Calculated properties

Crystal, Case, Theory, Remark, Result
t-HfO₂ (space group P42/nmc) co-doped with 12.5% La and 6.25% Ti on cation sites plus 3.12% compensating V_O per O site, "unstressed, disorder represented by a single Hf₂₆La₄Ti₂O₆₂ quasirandom cell", r²SCAN+rVV10, "the tetragonal cell is distorted, and is tetragonal only on average", effective coordination of O atoms 3.2; mean O bond length 2.136 angstrom
SiH2I2 adsorbed on amorphous InGaZnO4 with 6.9 OH per nm², "coverage 0.86 per nm², intact", RPBE-D3//r²SCAN+rVV10, "not checked against measurements; one small patch, and a learned potential made the glass; the surface is metastable, as it has a lower form; at best metastable, as a reacted form is lower in r2SCAN+rVV10", "electronic adsorption energy ΔE_ads, exothermic negative -0.82 eV"
gas-phase reaction Rh(CH2CHCHCH2)Cp → Rh(CH2CHCHCH2) + Cp, -, optB88-vdW//PBE0-D3(BJ), not checked against measurements, ΔrH(298 K) 420.3 kJ/mol
amorphous In-Ga-Zn oxide (In:Ga:Zn = 1:1:2), O atom (of those within 4 Å) whose 1s level changes most at an O vacancy (charge +2), r²SCAN with a full core hole, such values missed their lab check; a learned potential made the glass; some sites aren't minima in HSE06; most sites include a lasting rearrangement of the glass, "mean O K-edge absorption onset over 16 sites (cross-section threshold 0.25 Mb, 1 eV broadening, calibrated to the measured ZnO peak) 531.78 eV; min E_onset of the O K edge (16 sites, σ_abs = 0.25 Mb, broadening 1 eV, aligned to exp. ZnO peak) 530.92 eV; O K-edge XANES onset energy (maximum across 16 sites, 0.25 Mb cross-section criterion, 1 eV broadening, energy scale aligned with the measured ZnO peak) 532.76 eV; 1σ width of the distribution of O K-edge absorption onset energies over 16 sites 0.52 eV; intensity-weighted mean energy of O K-edge absorption in the 528–548 eV range, averaged over 16 sites, with spectra broadened by 1 eV and calibrated to the measured peak of ZnO 538.44 eV; min E_centroid across 16 sites for O K-edge XAS (528–548 eV, 1 eV broadening, calibrated on the measured ZnO peak) 538.04 eV"
the aqueous oxidation of the Ge-Ge bond of GeH2F-GeH3 (a cluster model of germanium) by HO2⁻, "3 further explicit waters, etchant at 1 mol/L, multistep oxidation", r²SCAN-D4/SMD//B3LYP-D4, this method missed its lab check; ωB97M-V's barriers for Ge and SiGe are far above those from measured etch rates, "overall free-energy barrier ΔG‡ (25 °C, largest climb from the reactants or any earlier minimum) 40.5 kJ/mol; base-10 logarithm of the per-bond Eyring rate in s⁻¹ at 25 °C and an etchant concentration of 1 mol L⁻¹ 5.7"
amorphous SiO2 on amorphous InGaZnO4 (model 2), O atom (bonded to 2 Ga at 1.86 to 1.96 Å and 1 Zn at 1.93 Å; 3.1 Å from the defect's centre; 3.4 Å into the amorphous InGaZnO4 from the interface) at an O vacancy with added 2 F (charge 0; 2.9 Å into the amorphous InGaZnO4 from the interface) in a stack, PBEsol ΔSCF on HSE06 geometries, atoms' shifts narrowly missed their lab check; one small model of the interface; includes a wider rearrangement of the stack, "defect-induced shift in the O 1s binding energy of the same atom -0.65 eV; O 1s chemical shift due to initial-state effects, relative to the same atom in the defect-free system -0.90 eV; core-hole screening contribution to the O 1s shift with respect to the same atom in the absence of the defect 0.25 eV"
Ti-alloyed polar Pca2₁ ZrO₂ with Ti on 6.25% of cation sites, "in-plane lattice fixed to the polar phase's (111) plane at +2% biaxial strain, most stable orientation of this phase, one Zr₃₀Ti₂O₆₄ special quasirandom structure", r²SCAN+rVV10, not checked against measurements, shortest pseudocubic lattice parameter 5.076 angstrom; middle pseudocubic lattice parameter 5.095 angstrom; long-axis lattice parameter of the pseudocubic cell 5.328 angstrom
the reaction dmap* → CH3N(CH2)CH2CH(CH3)O* + H* on Ni-terminated δ-Ni2Si(100) (axes b < a < c), dmap: 1-dimethylamino-2-propoxide, rev-vdW-DF2, this method missed its lab check, Ea from the adsorbed reactant 1.04 eV